HSE06 on r2SCAN geometries predicts that a Ga atom (bonded to 5 O; 3.80 Å from the defect) at an O vacancy holding one H (charge -1; as H on metal; the missing O was bonded to 1 In, 1 Ga and 1 Zn; nearest metals In at 1.9 Å, Ga at 2.1 Å, Zn at 2.1 Å, Ga at 2.8 Å and Ga at 3.2 Å) in amorphous InGaZnO4 (remark: such values missed their lab check; a learned potential made the glass; it may ionize in a larger cell; metals trap two of the electrons, and in HSE06 such forms are almost never as stable as charge +1) has a quadrupole coupling C_Q of ⁷¹Ga of -18.4 MHz.